First-principles data

2×1-reconstructed Si(001), otherwise Cl-terminated, reaction BH3(g) → BH2* + H* (dissociative adsorption) at the two atoms of one dimer (bare Si and bare Si), slab model with a 2.36 nm² lateral cell | r2SCAN+rVV10 | new B-Si bond length in the product: 1.95 Å | new H-Si bond length in the product: 1.49 Å
clean Si(001)-(2×1) surface with a nearby Ga atom in the nearest equivalent top site without a bond to the reaction site, reaction BH3(g) → BH2* + H* (dissociative adsorption) at the two atoms of one dimer (bare Si and bare Si), slab model with a 2.36 nm² lateral cell | r2SCAN+rVV10 | new B-Si bond length in the product: 1.94 Å | new H-Si bond length in the product: 1.50 Å
2×1-reconstructed Si(001), otherwise H-terminated, reaction B2H6(g) → BH3* + BH3(g) (dissociative adsorption; one BH3 stays on the Si atom) at the two atoms of one dimer (bare Si and bare P), slab model with a 2.36 nm² lateral cell | r2SCAN+rVV10 | new B-Si bond length in the product: 2.09 Å
hydrogen-terminated Si(001)-2×1 surface with one carbon atom just beneath the reaction site, reaction BH3(g) + H* → BH2* + H2(g) (exchange with a surface group; the two bonds swap partners) at a surface Si atom, slab model with a 2.36 nm² lateral cell | r2SCAN+rVV10 | new B-Si bond length in the product: 1.90 Å